Computed values

Crystal, Symmetry, Case, Functional, Remark, Result
α-GeSe, Pnma, "Se vacancy hopping, ion charge: -2, path: the easiest", HSE06 on a learned potential's paths, -, migration barrier 0.70 eV
AlN, -, "diffusion of interstitial Cl, singly positive", CCSD(T) embedded in RPA+, this method missed its lab check, migration barrier (in all three dimensions) 1.60 eV
SnO, -, "Ag migration by the interstitial mechanism, tetragonal, charge +1", RPA+ on r2SCAN's orbitals, this method missed its lab check, migration barrier (within the (0 0 1) plane) 0.34 eV
Si, -, "diffusion of interstitial K, singly positive", HSE06, -, migration barrier (in all three dimensions) 1.50 eV
wolframite-type NiMoO4, P2/c, "O vacancy hopping, ion charge: -2, path: the easiest", r2SCAN+U on a learned potential's paths, -, migration barrier 1.05 eV
zircon-type ZrSiO4, I41/amd, "diffusion of interstitial N, triply positive", HSE06, -, migration barrier (in all three dimensions) 2.68 eV
CdTe, F-43m, "Pd migration by the interstitial mechanism, zinc-blende, charge 0", r²SCAN, -, migration barrier (in all three dimensions) 0.31 eV
Zr2InN MAX phase, -, "N vacancy hopping, path: the easiest", r2SCAN on a learned potential's paths, -, migration barrier 3.06 eV